{"compound": "NbAu₂/InGaP₂(001) contact", "method": "r2SCAN with HSE06 band edges", "remark": "this method failed its lab check", "Schottky barrier height for electrons [eV]": 0.76, "Schottky barrier height for holes [eV]": 0.98}
{"compound": "amorphous Al0.5In0.5O1.29N0.14 on GaN", "method": "DFT-r2SCAN", "remark": "a learned potential made the glass", "insulator mass density ρ [g cm⁻³]": 4.964}
{"compound": "Pd(111) on rutile-structured ZnF₂(100)", "method": "r2SCAN+rVV10", "remark": "this method failed a lab check: a work of adhesion's change between two substrates", "separation work [J/m^2]": 0.58, "W_adh (upper limit 2 × metal surface energy) [J/m^2]": 0.58, "equilibrium contact angle [deg]": 134}
{"compound": "hexagonal NbN(101̄0) contact to rhombohedral IrF₃(112̄0)", "method": "r2SCAN+rVV10 with HSE06 band edges", "remark": "this method failed a lab check: a barrier's change between two metals on one substrate", "Schottky barrier height for electrons [eV]": 2.31, "Schottky barrier height for holes [eV]": 0.92}